compound, symmetry, method, remark, formation enthalpy [eV/atom]
Pt2S2SeTe, P3m1, rVV10, -, -0.35
AlNaS2, R3m, LDA, doubtful: it includes the strain energy of another functional's geometry, -1.32